Simulation summary

crystal  system  method  remark  log10 of the fractional coverage of physisorbed or chemisorbed intact molecules in equilibrium with the gas at 250 °C, not counting reactions
amorphous HfO2 with 6.7×10¹⁴ OH/cm²  (cyclopentadienyl)tris(dimethylamido)hafnium adsorbed on a full inhibitor layer of trimethoxy(phenyl)silane (bound by SiPh(OMe)3 + H* → SiC8H11O2* + CH4O; 2.5 per nm²), less one molecule per cell,, 1.19 nm² periodic slab, gas held at 10 Pa  transition-state theory on HSE06-D3(BJ)//r2SCAN+rVV10  not checked against measurements; one patch of a glass that a learned potential made; the reference layer relaxed to a lower form; with estimated vibrations  -5.0